Within r2SCANh, ScCrO3 (scandium chromite) in Pnma is found to have a magnetic moment of 0.00 μB/atom.
Al2SbP in P-4m2 was studied in r2SCAN+rVV10, where its magnetic moment equals 0.00 μB/atom.
Within r2SCAN, AlGaV4N2 in P-6m2 is found to have a magnetic moment of 0.00 μB/atom.
Within HSE06, Ba2SrWO6 in R-3 is found to have a magnetic moment of 0.00 μB/atom.
Ca5CuO6 in C2/m was studied in r2SCAN+U, where its magnetic moment equals 0.00 μB/atom.
Within r2SCAN, K3TbP2O8 in P21/m (remark: 4f moments left out) is found to have a magnetic moment of 0.00 μB/atom.
Within r2SCAN, BaNb8O14 in Pbam is found to have a magnetic moment of 0.00 μB/atom.
Within HSE06, LuCu4Rh3S8O32 in C2/m is found to have a magnetic moment of 0.00 μB/atom.
La2PTe in R-3m was studied in r2SCAN, where its magnetic moment equals 0.00 μB/atom.
Within r2SCAN, AgMgGaTe3 in I-42d is found to have a magnetic moment of 0.00 μB/atom.
Pb(SCN)2 (lead(II) thiocyanate) in C2/c was studied in r2SCAN+rVV10, where its magnetic moment equals 0.00 μB/atom.
Nb4MgSr23O32 in Cm was studied in r2SCAN, where its magnetic moment equals 0.00 μB/atom.
Ta4SrO11 in P6322 was studied in r2SCAN+rVV10, where its magnetic moment equals 0.00 μB/atom.
LaAlGe (lanthanum aluminum germanide) in I41md was studied in r2SCAN+rVV10, where its magnetic moment equals 0.00 μB/atom.
Within HSE06, Pb7Ni8GaI8O48 in P1 (remark: the magnetic order is undecided) is found to have a magnetic moment of 0.10 μB/atom.
Within r2SCAN, zinc-blende AlAs in F-43m is found to have a magnetic moment of 0.00 μB/atom.
Within r2SCAN+rVV10, Y2LaTe4 in Cmcm is found to have a magnetic moment of 0.00 μB/atom.
Within r2SCAN, ZrSi29N40 in Pm is found to have a magnetic moment of 0.00 μB/atom.
Ca2NiO3Cl in P4/nmm was studied in r2SCAN+U+rVV10 (remark: the magnetic order is undecided), where its magnetic moment equals 0.14 μB/atom.
RhRu2 in Cmcm was studied in r2SCAN, where its magnetic moment equals 0.00 μB/atom.
Within r2SCAN, Pt4Co in I4/mmm (remark: the magnetic order is undecided) is found to have a magnetic moment of 0.67 μB/atom.
Within HSE06, HgCu18Sr17P18 in P-3m1 is found to have a magnetic moment of 0.00 μB/atom.
Al3PtZr2 in R-3m was studied in r2SCAN, where its magnetic moment equals 0.00 μB/atom.
MnSn2Se4 in R-3m was studied in r2SCAN+rVV10, where its magnetic moment equals 0.00 μB/atom.
Bi24NbSb7S48 in P1 was studied in r2SCAN+rVV10, where its magnetic moment equals 0.00 μB/atom.
Dy2PbTe4 in Pnma was studied in r2SCAN+rVV10 (remark: 4f moments left out), where its magnetic moment equals 0.00 μB/atom.
BiSc6S3 in P21/m was studied in r2SCAN, where its magnetic moment equals 0.00 μB/atom.
Within r2SCAN, Au2SiO3 in P212121 is found to have a magnetic moment of 0.00 μB/atom.
Within r2SCAN+rVV10, ZnCd2Te3 in Cc is found to have a magnetic moment of 0.00 μB/atom.
Within HSE06, pyrite-type ZnSe2 in Pa-3 is found to have a magnetic moment of 0.00 μB/atom.
Hg7K2 in P-3m1 was studied in r2SCAN+rVV10, where its magnetic moment equals 0.00 μB/atom.
Within HSE06, BaI2·2H2O in C2/c is found to have a magnetic moment of 0.00 μB/atom.